formula & case & method & remark & result \\
\hline
InGaZnO4 (amorphous, low density, 5.53 g/cm³) & Zn atom (bonded to 4 O; 3.39 Å from the defect) at interstitial H (charge -1; as H on metal; nearest metals Ga at 1.5 Å, Ga at 2.7 Å, Ga at 2.8 Å, Ga at 3.2 Å and Zn at 3.3 Å) & LAK on r2SCAN geometries & such values missed their lab check; a learned potential made the glass; usually not the lowest form at this charge; includes a lasting rearrangement of the glass & quadrupole coupling C_Q of ⁶⁷Zn -23.9 MHz \\
amorphous In-Ga-Zn-O (In:Ga:Zn = 2:1:3) & Zn atom (bonded to 4 O; 3.64 Å from the defect) at an O vacancy (charge +2; the missing O was bonded to 2 In and 1 Zn; nearest metals Zn at 2.3 Å, In at 2.3 Å, In at 2.8 Å, In at 3.1 Å and In at 3.2 Å) & LAK on r2SCAN geometries & such values missed their lab check; a learned potential made the glass; the sign means little, as η is near 1 & quadrupole coupling C_Q of ⁶⁷Zn -12.0 MHz \\
a-InZnO (In:Zn = 1:5) & Zn atom (bonded to 4 O; 3.36 Å from the defect) at an O vacancy (charge +2; the missing O was bonded to 2 In and 2 Zn; nearest metals Zn at 2.0 Å, In at 2.4 Å, Zn at 2.6 Å, In at 2.9 Å and Zn at 3.3 Å) & HSE06 on r2SCAN geometries & such values missed their lab check; a learned potential made the glass & quadrupole coupling C_Q of ⁶⁷Zn 13.8 MHz \\
a-GaZnO (Ga:Zn = 1:5) & Zn atom (bonded to 4 O; to 3 O without the defect; 3.78 Å from the defect) at an O vacancy with one H 2.5 Å away (charge -1; as H on metal; the missing O was bonded to 1 Ga and 3 Zn; the metals nearest to the vacant site are Ga at 1.6 Å, Zn at 1.6 Å, Zn at 1.7 Å, Zn at 2.5 Å and Ga at 3.2 Å) & r²SCAN & such values missed their lab check; a learned potential made the glass; metals trap two of the electrons, and in HSE06 such forms are almost never as stable as charge +1 & quadrupole coupling C_Q of ⁶⁷Zn 41.4 MHz; field-gradient asymmetry η 0.21 \\
amorphous In-Ga-Zn-O (In:Ga:Zn = 1:1:2) & Zn atom (bonded to 4 O; 3.07 Å from the defect) at interstitial H (charge +1; as a hydroxyl; nearest metals Zn at 2.3 Å, Zn at 2.4 Å, Ga at 2.8 Å, Zn at 3.1 Å and Ga at 3.2 Å) & HSE06 on r2SCAN geometries & such values missed their lab check; a learned potential made the glass & quadrupole coupling C_Q of ⁶⁷Zn 50.7 MHz \\
a-GaZnO (Ga:Zn = 5:1) & Zn atom (bonded to 5 O; 3.95 Å from the defect) at interstitial H (charge +1; as a hydroxyl; nearest metals Ga at 2.3 Å, Ga at 2.4 Å, Ga at 2.7 Å, Ga at 2.9 Å and Ga at 3.0 Å) & r²SCAN & such values missed their lab check; a learned potential made the glass & quadrupole coupling C_Q of ⁶⁷Zn 15.5 MHz; field-gradient asymmetry η 0.45 \\
amorphous In-Ga-Zn-O (In:Ga:Zn = 1:3:6) & Zn atom (bonded to 4 O; 2.42 Å from the defect) at interstitial H (charge -1; as a hydroxyl; nearest metals Zn at 2.4 Å, Ga at 2.4 Å, Ga at 2.6 Å, Ga at 2.8 Å and Zn at 3.1 Å) & HSE06 on r2SCAN geometries & such values missed their lab check; a learned potential made the glass; metals trap two of the electrons, and in HSE06 such forms are almost never as stable as charge +1; the sign means little, as η is near 1 & quadrupole coupling C_Q of ⁶⁷Zn -20.2 MHz \\
amorphous In-Ga-Zn-O (In:Ga:Zn = 2:1:2) & Zn atom (bonded to 4 O at 1.91 to 2.06 Å), pristine, quenched model 7 & r2SCAN with semicore states & such values missed their lab check; a learned potential made the glass & quadrupole coupling C_Q of ⁶⁷Zn 16.9 MHz \\